YFeScCrN4 (C2/m) was studied in DFT (r2SCAN), where its calculated band gap equals 0.71 eV. Within hybrid DFT (HSE06), Be10MgC4N2 (#166) is found to have a calculated band gap of 2.39 eV. NbCr2C2 (P-3m1) was studied in the RPA on the rivals' mixture (on r²SCAN's orbitals), where its energy relative to the competing phase assemblage in the random-phase approximation equals 77 meV per atom. KSbO3-type Mn3Bi3O11 was studied in r²SCAN+U, where its shear modulus equals 82 GPa and its Young's modulus equals 211 GPa. Within DFT (r2SCAN), a (11-2) slab of titanium niobium carbide TiNb5C4 (#12) is found to have a work function of 3.92 eV. Na6Li2Co5MnW6O28 (Cm) (transition: Curie) was studied in HSE06 fit to orders, where its Curie-Weiss temperature from HSE06 energy mapping equals -146 K. Within DFT (r2SCAN), Co5Ni2In11 intermetallic (#22) is found to have an average volume per atom of 18.1 Å^3/atom. the manganese nickel silicide Mn2Ni3Si3 (#11) was studied in DFT (r2SCAN), where its average volume per atom equals 12.1 Å^3/atom.